DFT results

crystal & space group & system & method & remark & result \\
\hline
Ag2BeSiSe4 & I-4 & - & r2SCAN & - & rms displacement along one axis at 298 K (Ag) 0.168 Å; rms displacement along one axis at 298 K (Be) 0.116 Å; rms displacement along one axis at 298 K (Si) 0.096 Å; rms displacement along one axis at 298 K (Se) 0.112 Å \\
Ba₂NiAs₂ & C2/m & - & r²SCAN+rVV10 & - & elastic constant (C15) 0.8 GPa; elastic constant (C25) 1.8 GPa \\
Ag₂Cr₃SbS₈ & R3̄m & - & r²SCAN+SOC & - & orbital moments (spins along c, Cr) -0.019 μB; orbital moments (spins along a, Cr) -0.019 μB \\
KHg(BC₃N₃)(CN) & P2₁/c & - & r2SCAN & - & quadrupole coupling size (Hg) 891 MHz; highest NQR line (Hg) 446 MHz; field gradient Vzz (B) -0.25 ×10²¹ V/m²; field gradient's asymmetry (B) 0.24; quadrupole coupling size (B) 0.247 MHz; highest NQR line (B) 0.125 MHz \\
PdAuSn₄ & P4/mmm & 197Au Mössbauer spectrum & r2SCAN & - & quadrupole splitting (Au) -0.05 mm/s \\
CaScAgAu & P4mm & - & r2SCAN & - & field gradient Vzz (Au) -8.48 ×10²¹ V/m²; field gradient's asymmetry (Au) 0.00 \\
La₃Co₂Sn₇ & Cmmm & - & r2SCAN & - & Curie temperature 74 K; mean field temperature 89 K; Curie Weiss temperature 89 K; magnon bandwidth 111 meV \\
InGaN (In fraction 0.25)–InAlN (In fraction 0.25) heterointerface on a (0001) In₀.₃₁₂₅Ga₀.₆₈₇₅N substrate & - & - & HSE06+SOC & the electron barrier from the first layer into the second missed its lab check & electron barrier from the first layer into the second 0.682 eV \\
SrCa₂YRh & P4/mmm & - & r2SCAN & - & states at the Fermi level 0.53 per eV per atom \\
alpha-Mg2V2O7 & P21/c & holes & HSE06+SOC & The holes are so heavy that they may hop rather than move in bands, which the calculation assumes & highest power factor over relaxation time (300 K) 8.3 ×10¹⁰ W/(m K² s); highest power factor over relaxation time (600 K) 11 ×10¹⁰ W/(m K² s); highest power factor over relaxation time (900 K) 12 ×10¹⁰ W/(m K² s) \\
Fe2TiSn & P4/mmm & - & r²SCAN+SOC & - & orbital moments (spins along c, Fe) 0.069 μB; orbital moments (spins along c, Ti) -0.019 μB; orbital moments (spins along a, Fe) 0.059 μB; orbital moments (spins along a, Ti) -0.032 μB; orbital moments (spins along a, Sn) 0.004 μB \\
KHg₂AuBr₈ & P1̄ & - & r²SCAN+rVV10 & - & quadrupole coupling size (Hg) 497 MHz; highest NQR line (Hg) 249 MHz; field gradient Vzz (Au) -5.19 ×10²¹ V/m²; field gradient's asymmetry (Au) 0.85; quadrupole coupling size (Au) 68.7 MHz; highest NQR line (Au) 38.3 MHz \\
Ba2Bi2O2Se3 & C2/m & - & r²SCAN+rVV10 and r²SCAN & - & electron polaron mass 0.77 m_e \\
sillenite Bi₁₂TiO₂₀ & - & Bi-site Pb, growth conditions giving the lowest defect formation energy & r²SCAN with HSE06 band edges & - & formation energy with Fermi level at valence band top (charge +1) -0.02 eV \\
VCrRhIr & Pmmm & - & r2SCAN & - & quadrupole coupling size (Ir) 206 MHz; highest NQR line (Ir) 103 MHz \\
Li₆NBr₃ & Ibca & N-site S, 8a site, fractional coordinates 0, 0, 0, growth limit where the defect forms most readily & r²SCAN with HSE06 band edges & - & formation energy with Fermi level in mid gap -0.12 eV \\
CuAlSeS & I212121 & neutral Al vacancy, Al-rich & r2SCAN & ends as Cu on Al's site beside a vacancy of Cu & defect formation energy 3.22 eV \\
Sr2Pt3AuBi4 & P-4m2 & 197Au Mössbauer spectrum & r²SCAN+rVV10 & - & quadrupole splitting (Au) -0.57 mm/s; field gradient Vzz (Au) -5.41 ×10²¹ V/m²; field gradient's asymmetry (Au) 0.00 \\
diantimony triselenide & P2₁/m & holes & HSE06+SOC & - & highest power factor over relaxation time (with a coefficient of at least 100 microvolt per K, 900 K) 19 ×10¹⁰ W/(m K² s) \\
SrCrO3 & I4/mcm & - & r²SCAN+U & - & mean Bader basin volume (Sr) 14.8 Å³; mean Bader basin volume (Cr) 6.6 Å³; mean Bader basin volume (O) 11.4 Å³ \\
Ag₄TeO₅ & I4/m & holes & HSE06+SOC & - & Seebeck coefficient at 300 K (doping 1e+18 per cm³) 744 μV/K; Seebeck coefficient at 300 K (doping 1e+19 per cm³) 547 μV/K; Seebeck coefficient at 300 K (doping 1e+20 per cm³) 355 μV/K; Seebeck coefficient at 300 K (doping 1e+21 per cm³) 183 μV/K \\
FeRuAl2 & I4/mmm & - & r2SCAN & - & electrons per atom (filled shells, Fe 3d) 6.8; band centre from the Fermi level (filled shells, Fe 3d) -2.51 eV; electrons per atom (filled shells, Ru 4d) 7.7; band centre from the Fermi level (filled shells, Ru 4d) -2.48 eV; electrons per atom (filled shells, Al 3p) 2.2; band centre from the Fermi level (filled shells, Al 3p) -4.02 eV \\
SrPt₂In₇ & I4/mmm & - & r2SCAN & - & field gradient Vzz (Pt) 2.95 ×10²¹ V/m²; field gradient's asymmetry (Pt) 0.00 \\
C15 TaV₂ & - & neutral Ta vacancy, tantalum chemical potential at its upper limit & r2SCAN & ends as V on Ta's site beside a vacancy of V & defect formation energy 3.29 eV \\
KH₂PO₃S & Cm & - & r2SCAN & - & hole Frohlich coupling 10.3 \\
ScHfCr₄ & F222 & - & r²SCAN+SOC & - & magnetic anisotropy constant 2.94 MJ/m³; magnetic anisotropy energy 0.47 meV per magnetic atom \\
CuC₃NH₄I & P1̄ & N-site P, reservoirs: phases into which the host would decompose & r²SCAN+rVV10 with HSE06 band edges & - & formation energy with Fermi level in mid gap 0.05 eV \\
ordered Ga₀.₇₅Al₀.₂₅P & P4̄3m & - & r2SCAN & - & electron polaron mass 0.41 m_e \\
GeIrS4 & C2/m & 193Ir Mössbauer spectrum & r²SCAN+rVV10 & - & quadrupole splitting (Ir) -1.84 mm/s; field gradient Vzz (Ir) -11.1 ×10²¹ V/m²; field gradient's asymmetry (Ir) 0.67 \\
Co₁₃Pt₃ & P6̄m2 & - & r²SCAN+SOC & - & magnetic anisotropy constant 1.21 MJ/m³; magnetic anisotropy energy 0.11 meV per magnetic atom; magnetic anisotropy field 1.9 T; magnetic hardness parameter 0.77; bound on the energy product 511 kJ/m³ \\
SiGe(110)/cubic CdSe(110) junction & - & - & r²SCAN+rVV10 & - & interface dipole 0.52 eV \\
Cr₂FeIr & Immm & - & r2SCAN & - & field gradient Vzz (Ir) 5.19 ×10²¹ V/m²; field gradient's asymmetry (Ir) 0.74; quadrupole coupling size (Ir) 102 MHz; highest NQR line (Ir) 55.7 MHz \\